Calculated properties

ScAuSn(100)/SnF4(001); r2SCAN+rVV10; work of separation: 1.53 J/m²; shortest distance across: 1.88 Å; interface dipole: -3.06 eV
1T'-MoTe2(001)/Zr(10-10); r2SCAN+rVV10; work of separation: 1.86 J/m²; shortest distance across: 2.82 Å; contact potential: 0.82 eV
Zr(0001)/InSb(111)A; r2SCAN+rVV10 (remark: this method failed a lab check: work of separation); work of separation: 2.44 J/m²
Pm(0001)/MgCN2(01-12); r2SCAN+rVV10 (remark: this method failed a lab check: work of separation); work of separation: 0.93 J/m²
Fd-3m Pd13Te3(110) on F-43m AlSb(110); r2SCAN+rVV10 (remark: this method failed a lab check: work of separation); work of separation: 2.19 J/m²
Au(001) in contact with WO3(001); r2SCAN+rVV10 (remark: this method failed a lab check: a work of adhesion's change between two substrates); work of separation: 0.50 J/m²; work of adhesion (at most twice the metal's surface energy): 0.50 J/m²; contact angle: 130 degrees
CrO2(100)/SnF4(001); r2SCAN+rVV10 (remark: this method failed a lab check: work of separation); work of separation: 0.65 J/m²
Pb(111) in contact with Sc2Si2O7(110); r2SCAN+rVV10 (remark: this method failed a lab check: a work of adhesion's change between two substrates); work of separation: 0.36 J/m²; work of adhesion (at most twice the metal's surface energy): 0.36 J/m²; contact angle: 103 degrees